Computed values

CaYC4 in Cmmm, +1% uniaxial strain along [001] | r2SCAN | density of states within about 0.2 eV of the Fermi level 0.148 states/eV per atom | energy relative to the unstrained cell 0.737 meV/atom | uniaxial stress, positive in tension 1.548 GPa
HfNbFe in Imma, lattice parameters set to TaNbFe values | LDA | density of states within about 0.2 eV of the Fermi level 0.823 states/eV per atom
RuNiGe in P4/nmm | HSE06 | density of states within about 0.2 eV of the Fermi level 0.160 states/eV per atom | spin polarisation near the Fermi level -46.88 % | largest spin moment on one atom 1.339 μB
ordered MnFeHf0.5Zr0.5Si2 in C222, +5.4% [010]/[001] shear strain | SOGGA | density of states within about 0.2 eV of the Fermi level 0.720 states/eV per atom | spin polarisation near the Fermi level -32.98 % | largest spin moment on one atom 2.274 μB
YCuGa5 in P4/mmm | WC | density of states within about 0.2 eV of the Fermi level 0.399 states/eV per atom
PdCu4Sb in F-43m | r2SCAN+SOC | density of states within about 0.2 eV of the Fermi level 0.387 states/eV per atom
Y2PdSn3 in Cm | r2SCAN+SOC | density of states within about 0.2 eV of the Fermi level 0.559 states/eV per atom
Sr2Fe2OSe2F2 in I4/mmm, pressure: 4 GPa | rVV10 | density of states within about 0.2 eV of the Fermi level 0.495 states/eV per atom | spin polarisation near the Fermi level -1.83 % | largest spin moment on one atom 3.108 μB
TiTaNb2 in Pmmm | LDA | density of states within about 0.2 eV of the Fermi level 1.562 states/eV per atom | mean Fermi velocity 4.209 10⁵ m/s
Sc4B2SbTe in P-6m2 | r2SCAN | density of states within about 0.2 eV of the Fermi level 0.739 states/eV per atom
Ir3In2Al in P4/mmm | AM05 | density of states within about 0.2 eV of the Fermi level 0.331 states/eV per atom
Au2Al3 in P-3m1, lattice parameters set to Pt2Al3 values | PBEsol | density of states within about 0.2 eV of the Fermi level 0.238 states/eV per atom | Drude plasma energy (mean over directions) 6.320 eV | Drude plasma energy (in the basal plane) 6.645 eV | Drude plasma energy (along c) 5.613 eV | resistivity times mean free path, ρλ (mean over directions) 13.14 10⁻¹⁶ Ω m² | resistivity times mean free path, ρλ (in the basal plane) 11.95 10⁻¹⁶ Ω m²